First-principles data

harmonic free energies on RPBE//rev-vdW-DF2 run on AlF-covered Rh(100), surface cell area 1.16 nm² (remark: not checked against measurements; rough, and ignores reactions) finished: θeq(300 °C, 10 Pa AlF) = 12.0 per nm², θeq(400 °C, 10 Pa AlF) = 12.0 per nm²